## amorphous In-Ga-Zn oxide (In:Ga:Zn = 1:2:1), nearest metal to an H on metal at interstitial H (charge -1)
LAK on r²SCAN geometries results
remark: such values missed their lab check; a learned potential made the glass; most sites include a lasting rearrangement of the glass; most sites probably have a lower form
greatest absolute value of e²qQ/h (C_Q) for ⁷¹Ga among 5 such sites occupied by gallium: 26.9 MHz
1σ spread in the absolute ⁷¹Ga quadrupole coupling constant C_Q across 5 sites where the atom is Ga: 6.7 MHz

## O vacancy near the interface of orthorhombic Hf<sub>0.5</sub>Zr<sub>0.5</sub>O<sub>2</sub>(100) on amorphous SiO<sub>2</sub>, 0.3 Å into the orthorhombic Hf0.5Zr0.5O2 from interface 1, total charge +1, reaction: H in the O vacancy → the vacancy + H on a nearby anion
HISS + transition-state theory with a kT/h prefactor results
remark: one path at one site in one model; not checked against measurements
log10 of the ZPE-corrected forward rate constant in s⁻¹ at 125 °C: -4.6
log10 of the ZPE-corrected forward rate constant in s⁻¹ at 400 °C: 2.8
log10 of the ZPE-corrected reverse rate constant in s⁻¹ at 125 °C: 3.7
log10 of the ZPE-corrected reverse rate constant in s⁻¹ at 400 °C: 7.7

## diamond-cubic Ge (Fd-3m), interstitial Cu, charge +1, no free-carrier scattering, 1e20 defects/cm³
r²SCAN + T-matrix and Boltzmann transport results
remark: this method missed its lab check on dopants that give free carriers; rough, as an atom is too loosely held to be harmonic
300 K lattice thermal conductivity with phonon MFPs boundary-limited to 20 nm: 7.14 W/m-K
300 K lattice thermal conductivity with phonon MFPs boundary-limited to 100 nm: 14.4 W/m-K
300 K lattice thermal conductivity with phonon MFPs boundary-limited to 1000 nm: 25.4 W/m-K

## otherwise H-covered 4H-SiC(0001), reaction Cl* → Cl(g) (desorption of a radical) at a surface Si atom, H bonded to a neighbouring Si, A = 0.98 nm² per cell
rev-vdW-DF2//r²SCAN+rVV10 results
remark: not checked against measurements
desorption energy (E<sub>des</sub>): 4.80 eV

## bare AlN(10-10) surface, C atom (in C2H6N; bonded to 3 H and N; one of 2 alike) of reacted SiH(NMe2)3 (split into C4H13N2Si (on Al and N) and C2H6N (on Al)), θ = 1.08 nm⁻²
r²SCAN on r²SCAN+rVV10 geometries results
remark: other products may be lower
Bader effective charge of carbon in the ground state: 0.34 e
C Bader charge (core-hole state, incl. hole charge): -0.78 e
gain in QTAIM electron population of the adsorbate due to the core hole (exaggerates the charge transfer): 0.14
initial-state C 1s CLS range over like atoms (max − min): 0.18 eV

## isolated chromium adatom on an unsupported 2H-WSe<sub>2</sub> monolayer
dielectric-dependent range-separated hybrid r²SCAN results
remark: such values missed their lab check
transition level ε(+1/0) measured from the VBM: 1.26 eV
transition level ε(+1/0) measured down from the CBM: 1.31 eV
ε(+1/0) vs. vacuum: -4.50 eV

## OH surface species on a Mo<sub>5</sub>Si<sub>3</sub>(110) slab with silicon termination
r²SCAN+rVV10//rev-vdW-DF2 results
remark: the same calculation in rev-vdW-DF2 missed its lab check
E<sub>form</sub> using H<sub>2</sub>O gas and H<sub>2</sub> gas as references: -1.08 eV

## vapor-phase elimination of atomic O from S(O)H to give SH
ωB97M-V//ωB97X-D3(BJ) results
remark: not checked against measurements
bond dissociation energy at 0 K: 4.23 eV

## Cu<sub>3</sub>Al (Pmmn, no. 59), vacant Cu site (Va<sub>Cu</sub>), the 2b Cu site, with the a axis shorter than b
LAK + defect scattering theory results
remark: not checked against measurements
isotropic average of the dilute-limit defect resistivity per at.%: 3.12 μΩ cm per at.%

## non-crystalline Ga<sub>2</sub>O<sub>3</sub>, Ga atom (neighbours O at 1.94, 1.96, 1.97, 2.02 and 2.24 Å; H at 1.65 Å; nearest metal Ga at 2.94 Å; 1.65 Å from the defect) at an O vacancy holding one H (charge 0; as H on metal; the missing O was bonded to 3 Ga; nearest metals Ga at 1.7 Å, Ga at 1.8 Å, Ga at 1.9 Å, Ga at 3.3 Å and Ga at 3.3 Å)
HSE06 on r²SCAN geometries results
remark: not checked against measurements; a learned potential made the glass; this method's Ga and In couplings were 30 to 70% too small in two measured radicals; the isotropic part lacks core polarization; this form is never the stable one in HSE06
⁶⁹Ga isotropic hyperfine coupling constant: 561 MHz
principal value of A(⁶⁹Ga) with the smallest magnitude: 542 MHz
principal value of A(⁶⁹Ga) with the second-largest magnitude: 542 MHz
⁶⁹Ga hyperfine principal value (largest in magnitude): 599 MHz

## Ir(111) carrying one adatom, reaction IrCl2* + PMe3(g) → IrCl2(PMe3)* at the added Ir atom (originally bonded to 3 Ir), 1.59 nm² surface cell
r²SCAN+rVV10 results
remark: not checked against measurements; a state may be metastable
reaction energy of the ligand's uptake: -2.73 eV

## bare molybdenum (110) substrate, band of the twist of NH2 bonded to two Mo (one mode per cell) at the reacting site after the step NH3 → NH2* + H* (NH3 dissociates at a bond to H), cell area 1.1 nm²
rev-vdW-DF2 results
remark: not checked against measurements; the product may have lower forms
IR intensity per cell from the dynamic dipole normal to the surface: 0.1 km/mol